{"formula": "triclinic Bi1 Gd3 O7", "sg": "P-1", "xc": "HSE06", "calculated E_g^dir [eV]": 2.96, "calculated band-gap energy (incl. SOC) [eV]": 2.89}
{"formula": "cubic Ba2 O6 Pm1 Sb1", "sg": "Fm-3m", "xc": "r2SCAN", "ΔH_f [eV atom⁻¹]": -2.88}
{"formula": "orthorhombic As4 Ba2 Sr1", "sg": "Fdd2", "xc": "r2SCAN+rVV10", "ratio of bulk to shear moduli (K/G)": 1.94, "longitudinal speed of sound [km s⁻¹]": 3.60, "v_t [km s⁻¹]": 1.99, "mean sound speed [km s⁻¹]": 2.22, "Debye temperature T_D [K]": 209, "theoretical minimum κ_L [W/m·K]": 0.42}
{"formula": "orthorhombic Au2 In3 Y1", "sg": "Pmc21", "xc": "r2SCAN", "per-atom electron population of the occupied Y(4d) states": 2.1, "occupied Y 4d band center relative to the Fermi level [eV]": -2.74, "per-atom electron population of the occupied Au(5d) states": 9.5, "occupied Au 5d band center relative to the Fermi level [eV]": -5.34, "per-atom electron population of the occupied In(5s) states": 1.2, "occupied In 5s band center relative to the Fermi level [eV]": -5.76}
{"formula": "CsLiUS3", "sg": "Cmcm", "xc": "r2SCAN+rVV10 shifted to the HSE06 gap", "refractive index n along [100] at λ = 589 nm": 2.27, "n_b(589 nm)": 2.05, "refractive index n_c at 589 nm": 2.29}
{"formula": "monoclinic Cu2 Mn1 S1 Se3 Sn1", "sg": "Cm", "xc": "HSE06", "calculated E_g [eV]": 0.97}
{"formula": "monoclinic Am1 C1 Na2 O7 P1", "sg": "P21/m", "xc": "r2SCAN", "energy above hull (E_hull) [meV/atom]": 36, "energy of cohesion [eV atom⁻¹]": 5.35, "theoretical density [g/cm³]": 4.36, "ΔE_f with SOC [eV atom⁻¹]": -2.405}
{"formula": "tetragonal Ba2 Ni1", "sg": "P42/mnm", "xc": "r2SCAN", "absolute value of eQV_zz/h at the nickel nucleus [MHz]": 4.16, "highest pure quadrupole resonance frequency of nickel [MHz]": 2.18}
{"formula": "trigonal Br6 Ir1 Mn1", "sg": "P-31m", "xc": "r2SCAN+U+rVV10", "real part of the dielectric constant at a wavelength of 633 nm": 4.1, "ε_2 at 633 nm": 0.57}
{"formula": "MgNiIn4", "sg": "Cmcm", "xc": "r2SCAN", "density of states at the Fermi level [per eV per atom]": 0.34}
{"formula": "Zr4InGeN2", "sg": "P-6m2", "xc": "r2SCAN", "EFG tensor eigenvalue V_zz for In [×10²¹ V/m²]": -24.6, "EFG asymmetry parameter η at the In site": 0.00, "absolute value of eQV_zz/h at the indium nucleus [MHz]": 460, "highest pure quadrupole resonance frequency of indium [MHz]": 76.6, "EFG tensor eigenvalue V_zz for Ge [×10²¹ V/m²]": -18.1, "EFG asymmetry parameter η at the Ge site": 0.00}
{"formula": "orthorhombic B4 Cr3 V3", "sg": "Amm2", "xc": "r2SCAN", "spectral reflectance R(λ) at 450 nm [%]": 53, "spectral reflectance R(λ) at 550 nm [%]": 54, "spectral reflectance R(λ) at 633 nm [%]": 56, "spectral reflectance R(λ) at 650 nm [%]": 56}
{"formula": "orthorhombic Ag3 In1 Zr1", "sg": "Cmcm", "xc": "r2SCAN", "density of states at the Fermi level [per eV per atom]": 0.32}
{"formula": "orthorhombic C5H6N2O2", "sg": "Ibam", "xc": "r2SCAN+rVV10", "shortest H–N distance [Å]": 1.04, "shortest C–H distance [Å]": 1.08, "shortest C–O distance [Å]": 1.23, "shortest C–N distance [Å]": 1.36}
{"formula": "orthorhombic In1 Pt1 Rh1 Zn1", "sg": "Pmmm", "xc": "r2SCAN", "imaginary dielectric function ε_2 (interband only) at 0.5 eV": 72, "imaginary dielectric function ε_2 (interband only) at 0.75 eV": 50, "imaginary dielectric function ε_2 (interband only) at 1 eV": 23, "imaginary dielectric function ε_2 (interband only) at 1.25 eV": 19, "imaginary dielectric function ε_2 (interband only) at 1.5 eV": 20, "imaginary dielectric function ε_2 (interband only) at 2 eV": 16}
{"formula": "orthorhombic Ni1 Pt1 Ru2", "sg": "Pmm2", "xc": "HSE06", "calculated E_g [eV]": 0.00}
{"formula": "ScZrTe4", "sg": "P2/m", "xc": "r2SCAN+rVV10", "density of states at the Fermi level [per eV per atom]": 0.36}
{"formula": "orthorhombic Ta4 Ti1 W3", "sg": "Pmmm", "xc": "r2SCAN", "real part of the dielectric constant at a wavelength of 633 nm": -2.3, "ε_2 at 633 nm": 15}
{"formula": "rhombohedral Cl6 Cs1 Hg2 Li1", "sg": "R-3", "xc": "r2SCAN+rVV10", "electron DOS effective mass [mₑ]": 0.67, "N_c at 300 K [cm⁻³]": 1.4e+19, "CB1–CB2 separation [eV]": 0.85, "effective mass of a hole (m*_h) [mₑ]": 5.0, "density of states effective mass of holes [mₑ]": 14, "effective valence band density of states (300 K) [cm⁻³]": 1.3e+21}
{"formula": "cubic Cu2 Mn1 Zn1", "sg": "Fm-3m", "xc": "r2SCAN", "spontaneous magnetization [T]": 0.90, "spin polarization at the Fermi level [%]": -30}
{"formula": "monoclinic Al3 Au2 Ca1", "sg": "C2/m", "xc": "r2SCAN", "average Bader volume per Ca atom [Å³]": 14.1, "average Bader volume per Au atom [Å³]": 35.5, "average Bader volume per Al atom [Å³]": 10.4}
{"formula": "monoclinic Cl3 Mo1 Se1", "sg": "C2/c", "xc": "r2SCAN+U+rVV10", "EFG tensor eigenvalue V_zz for Mo [×10²¹ V/m²]": -4.78, "EFG asymmetry parameter η at the Mo site": 0.59, "absolute value of eQV_zz/h at the molybdenum nucleus [MHz]": 2.54, "highest pure quadrupole resonance frequency of molybdenum [MHz]": 0.721, "EFG tensor eigenvalue V_zz for Se [×10²¹ V/m²]": 27.4, "EFG asymmetry parameter η at the Se site": 0.22}
{"formula": "orthorhombic Ga3 Rh1 Sc1 Sn2 Y2", "sg": "Amm2", "xc": "r2SCAN", "average Bader volume per Y atom [Å³]": 16.4, "average Bader volume per Sc atom [Å³]": 12.5, "average Bader volume per Rh atom [Å³]": 22.6, "average Bader volume per Ga atom [Å³]": 19.0, "average Bader volume per Sn atom [Å³]": 31.9}
{"formula": "rhombohedral O3 Sr1 Ti1", "sg": "R-3", "xc": "r2SCAN", "elastic constant C11 [GPa]": 241, "elastic constant C12 [GPa]": 118, "elastic constant C13 [GPa]": 70.5, "elastic constant C33 [GPa]": 187, "elastic constant C44 [GPa]": 49.5, "elastic constant C14 [GPa]": 5.0}
{"formula": "tetragonal Pd2 Pt1 Ti1", "sg": "P4/mmm", "xc": "r2SCAN", "distance between nearest palladium atoms [Å]": 2.74, "shortest Ti–Pt distance [Å]": 2.74}
{"formula": "orthorhombic Cl5 Cs1 Hg1 K2", "sg": "Immm", "xc": "r2SCAN+rVV10", "per-atom electron population of the occupied Cs(5p) states": 6.0, "occupied Cs 5p band center relative to the valence band maximum [eV]": -6.78, "per-atom electron population of the occupied K(3p) states": 6.0, "occupied K 3p band center relative to the valence band maximum [eV]": -11.95, "per-atom electron population of the occupied Hg(5d) states": 10, "occupied Hg 5d band center relative to the valence band maximum [eV]": -5.42}
{"formula": "monoclinic Co1 H6 O6 Sr2", "sg": "P21/c", "xc": "HSE06", "largest absolute integrated magnetization in any Co atomic sphere [μB]": 2.61}
{"formula": "Pd2Au3In2", "sg": "C2/m", "xc": "r2SCAN", "shear modulus [GPa]": 29.7, "E [GPa]": 83.0, "lateral contraction ratio ν": 0.40, "theoretical density [g/cm³]": 13.9, "K [GPa]": 133, "A_U": 0.97}
{"formula": "tetragonal Co1 La1 N1 P1", "sg": "P4/nmm", "xc": "r2SCAN", "spectral reflectance R(λ) at 450 nm [%]": 35, "spectral reflectance R(λ) at 550 nm [%]": 32, "spectral reflectance R(λ) at 633 nm [%]": 26, "spectral reflectance R(λ) at 650 nm [%]": 25}
{"formula": "monoclinic Co2 Nb1 O9 Sr3", "sg": "C2", "xc": "r2SCAN+U", "maximum spin moment within an atomic sphere [μB]": 2.63, "energy of the most stable non-altermagnetic spin configuration with respect to the most stable altermagnetic one [meV per magnetic atom]": -161}
{"formula": "orthorhombic Ba1 Cu1 Sc1 Te3", "sg": "Cmcm", "xc": "r2SCAN+rVV10", "m_h* along a [mₑ]": 0.20, "effective hole mass along the crystallographic c axis [mₑ]": 0.58, "effective hole mass parallel to b [mₑ]": 0.84}
{"formula": "monoclinic Mo1 Ru1 V3", "sg": "C2/m", "xc": "r2SCAN", "density of states at the Fermi level [per eV per atom]": 0.55}